First-principles data

r2SCAN+rVV10 gives Ge4 Hf1 S6(0001) surface (space group #161) a surface energy of 0.19 J/m2.

r2SCAN meta-GGA predicts that Al3 Sc1 Se6 (space group #163) has a magnetic moment of 0.00 μB/atom.

r2SCAN meta-GGA gives Hf1 Os2 Sb2 Zr1 (space group #115) a volume of 21.1 Å³/atom.

HSE06 hybrid DFT gives potassium auride (KAu) (space group #225) a computed band gap of 2.54 eV.

r2SCAN+rVV10 gives Ba3 Pb1 Se4(110) surface (space group #221) a surface energy of 0.54 J/m2.

HSE06 hybrid DFT gives sulvanite-type Cu3NbTe4 a computed band gap of 1.57 eV.

strained cells' stresses (r2SCAN+U) gives Bi2 Ni1 O4 (space group #130) (temperature: 600, bands: hse06, carriers: holes, doping: 19) a longitudinal modulus, as AMSET was given it of 117 GPa.

anisotropic Eliashberg theory in r2SCAN predicts that In1 Nb2 Ti2 (space group #139) has a superconducting temperature by anisotropic Eliashberg theory in r2SCAN of 2.9 K.

r2SCAN+rVV10 gives Cu3VSeS3 (space group R3m) a formation energy of -0.66 eV/atom.

r2SCAN+rVV10, without spin-orbit coupling, averaged at 300 K, over all directions predicts that bismuth scandium oxide (BiScO3) (space group #161) has a mean hole mass of 3.36 mₑ.

r2SCAN, from the optical spectrum gives SmAl2C2 (space group P-3m1) a plasma energy of the free electrons of 4.90 eV.

Boltzmann equation in r2SCAN predicts that O4 Ru1 Zn1 (space group #13) has a share of the lattice thermal conductivity that is tunnelling between modes in r2SCAN at 300 K of 7.00 % and a mean width of the phonons, as a share of their frequency, in r2SCAN at 300 K of 2.5 %.

AMSET without the carriers' screening of phonons (r2SCAN's bands fitted to HSE06's, with spin-orbit coupling) predicts that As1 In3 S3 (space group #8) has a mobility of electrons at 600 K by AMSET of 66 cm²/(V s), a peak power factor with electrons at 600 K by AMSET of 2.8 μW/(cm K²), a Seebeck coefficient with 10¹⁹ electrons per cm³ at 600 K by AMSET of -172 μV/K, a peak figure of merit with electrons at 600 K for an assumed lattice of 0.15, a mobility of electrons at 600 K by AMSET along the second-best axis of 70 cm²/(V s) and a rate at which polar phonons scatter electrons in the pure crystal at 600 K of 147.2 per ps.

DFT (PBEsol) predicts that the (02-21) surface of CuPdTe2 (space group P-3m1) has a work function of 4.82 eV.

r2SCAN+rVV10 predicts that scandium monosulphide (ScS) (space group #194) has a shear modulus of 70 GPa and a Young's modulus of 173 GPa.

r2SCAN+rVV10 gives Al3 K1 P4 Sn1 (space group #156) a volume of 23.3 Å³/atom.

r2SCAN meta-GGA predicts that N2 O3 Zr3 (space group #63) has a bulk modulus of 184 GPa.

DFT (PBEsol) gives B1 Br1 Eu2 N2 (space group #166) an energy to lift an f electron into the empty bands, in the Hubbard-I limit of 2.0 eV.

r2SCAN+U gives nickel(IV) oxide (NiO2) (space group #227) (temperature: 300) a lattice thermal conductivity along c at 300 K by the Boltzmann equation in r2SCAN+U of 96.11 W/(m K) and a rise in the lattice thermal conductivity in r2SCAN+U at 300 K with one isotope of each element of 11.1 %.

r2SCAN meta-GGA gives Ni3 Pt1 Zn4 (space group #139) a resistivity at 300 K of 4.2 μΩ cm.

HSE06 hybrid DFT predicts that Cs1 Nb3 O8 (space group #63) has a computed band gap of 4.13 eV.

r2SCAN meta-GGA predicts that the (21-30) surface of Hf5Ge3C (space group P63/mcm) has a surface energy of 1.95 J/m2.

r2SCAN with the gap of HSE06, with independent particles predicts that In3GaN4 (space group Pmn21) has a film's extinction coefficient k at 193 nm of 1.22 and a film's refractive index n at 193 nm of 2.31.

r2SCANh predicts that CdInGeSb3 (space group P21) has a computed band gap of 1.12 eV.